Simulation summary

| Compound | Symmetry | Case | measured | Theory | Remark | Result |
|---|---|---|---|---|---|---|
| theta-Al$_2$O$_3$ | C2/m | -0.5% uniaxial strain along [010] | - | rigid-ion Morse (force field) | - | softest optical mode frequency at q = 0 (negative if unstable) 180.5 1/cm |
| WSSe | P-6m2 | -3% biaxial strain in the (0001) plane | - | SCAN | - | hole effective mass (harmonic mean over directions) 0.631 mₑ |
| ScBi$_2$FeO$_6$ | R3 | +2% biaxial strain in the (0001) plane | - | mBJ | - | max. atomic spin moment m$_s$ 4.116 μB |
| LaPt$_2$B | P6$_2$22 | +4.5% biaxial strain in the (0001) plane, other dimensions held | - | PET-OMAD-S (machine-learned potential) | - | energy relative to the unstrained structure 62.13 meV/atom; average in-plane normal stress (+ tensile, − compressive) 11.18 GPa |
| w-BN | - | +2% biaxial strain in the (10-10) plane | - | PET-OMat-S (machine-learned potential) | - | softest optical mode frequency at q = 0 (negative if unstable) 452.5 1/cm |
| hexagonal close-packed La | - | started as hcp | La (dhcp, P63/mmc): bulk modulus = 27.9 GPa (300 K) | WC | - | incompressibility 27 GPa |
| Pb$_8$SSe$_7$ | Amm2 | -1% uniaxial strain along [100] | - | rev-vdW-DF2 | - | stress along the uniaxial loading direction (positive for tension) -1.368 GPa |
| Pb$_2$Zn$_2$S$_3$Se | P3m1 | - | - | PBEsol | - | electron band mass 0.63 mₑ |
| HfZrSe$_2$Te$_2$ | P-3m1 | -1.5% biaxial strain in the (0001) plane | - | rev-vdW-DF2 | - | density of states N(E) averaged over approximately E$_F$ ± 0.2 eV 0.279 states/eV per atom; energy relative to the unstrained structure 4.621 meV/atom; average in-plane normal stress (+ tensile, − compressive) -1.753 GPa |
| alpha-CsPbI$_3$ | Pm-3m | - | a = 6.289 Å (cubic perovskite) | r2SCAN | - | lattice parameter along the a axis 6.348 angstrom; crystal density 4.679 g/cm³; avg. NN distance r$_{NN}$ 3.437 angstrom |
| RuGe | Pm-3m | - | - | CHGNet 0.3.0 (machine-learned potential) | - | elastic tensor component C$_{11}$ 284.6 GPa; elastic tensor component C$_{12}$ 238.2 GPa; elastic tensor component C$_{44}$ -2.29 GPa |
| ScAlO$_3$ | R3 | - | ScAlO3 (perovskite, Pnma): density = 4.28 g/cm³ | PBEsol | - | lattice parameter along the a axis 5.152 angstrom; c-axis length 13.50 angstrom; crystal density 3.852 g/cm³; avg. NN distance r$_{NN}$ 1.936 angstrom |
| CdZnSnGeO6 | R3 | - | - | PBEsol | - | hole effective mass (harmonic mean over directions) 2.433 mₑ |
| KGaGeO$_4$ | P6$_3$ | - | - | MACE-MPA-0+D3(BJ) (machine-learned potential) | without LO-TO splitting | highest-frequency Γ mode without LO–TO splitting 918 1/cm |
| Ga$_2$NP | P3m1 | - | - | PBEsol | - | atomic volume 15.4 Å3/atom |
| MoCo$_2$ | Fd-3m | - | - | PET-OMat-S (machine-learned potential) | - | polycrystalline longitudinal sound velocity 6.086 km/s; transverse sound velocity v$_t$ of the polycrystalline aggregate 3.557 km/s; Debye temperature Θ$_D$ from the average sound velocity 513.3 K |